orthorhombic Sc2PCl (space group Fmmm) by AM05 => density of states within about 0.2 eV of the Fermi level 0.750 states/eV per atom
monoclinic HfMoS4 (space group C2/m) by rev-vdW-DF2 => density of states within about 0.2 eV of the Fermi level 0.594 states/eV per atom
rhombohedral Cd2SeTe (space group R-3m) by PBEsol => density of states within about 0.2 eV of the Fermi level 0.319 states/eV per atom, mean Fermi velocity 4.813 10⁵ m/s
rhombohedral Co3Mn2S2 (space group R-3m), -3% biaxial strain in the (0001) plane by PBE => density of states within about 0.2 eV of the Fermi level 0.766 states/eV per atom, spin polarisation near the Fermi level 68.14 %, largest spin moment on one atom 3.515 μB
rhombohedral Sc2BiRuO6 (space group R3) by PBE => density of states within about 0.2 eV of the Fermi level 0.460 states/eV per atom, spin polarisation near the Fermi level -98.50 %, largest spin moment on one atom 0.830 μB
MgLuIn3Zn3 (space group P-4m2) by PBEsol => density of states within about 0.2 eV of the Fermi level 0.382 states/eV per atom
hexagonal Mn3Sn (space group P6_3/mmc), -0.5% biaxial strain in the (0001) plane by PBEsol (remark: doubtful) => density of states within about 0.2 eV of the Fermi level 0.954 states/eV per atom, spin polarisation near the Fermi level 19.87 %
trigonal Sr2Bi2Te5 (space group P-3m1) by r2SCAN+rVV10 => density of states within about 0.2 eV of the Fermi level 0.958 states/eV per atom
hexagonal Ag2CuAl (space group P-6m2), at 4 GPa by PBEsol => density of states within about 0.2 eV of the Fermi level 0.203 states/eV per atom
TaTiMo2 (space group P2/m), on the lattice of TaWMo2 by PBE => density of states within about 0.2 eV of the Fermi level 1.223 states/eV per atom, mean Fermi velocity 3.633 10⁵ m/s, Drude plasma energy (mean over directions) 6.468 eV, resistivity times mean free path, ρλ (mean over directions) 5.992 10⁻¹⁶ Ω m²
IrAg3 (space group Cmmm), at 4 GPa by LAK => density of states within about 0.2 eV of the Fermi level 0.560 states/eV per atom, mean Fermi velocity 5.694 10⁵ m/s
cubic CuSe (copper(II) selenide) (space group F-43m) by r²SCAN => density of states within about 0.2 eV of the Fermi level 0.777 states/eV per atom, mean Fermi velocity 5.456 10⁵ m/s
hexagonal LuNi5 (space group P6/mmm), +2.4% biaxial strain in the (11-20) plane by r²SCAN => density of states within about 0.2 eV of the Fermi level 0.759 states/eV per atom, spin polarisation near the Fermi level -52.86 %, largest spin moment on one atom 0.457 μB
orthorhombic TiVO4 (space group Cmmm) by PW91 => density of states within about 0.2 eV of the Fermi level 0.475 states/eV per atom, spin polarisation near the Fermi level 96.01 %, largest spin moment on one atom 0.912 μB
Si4GeSn3 (space group Cm), -2% uniaxial strain along [100] by vdW-DF-cx => density of states within about 0.2 eV of the Fermi level 0.033 states/eV per atom
orthorhombic TlAl (space group Cmmm) by PBE => density of states within about 0.2 eV of the Fermi level 0.449 states/eV per atom, mean Fermi velocity 13.54 10⁵ m/s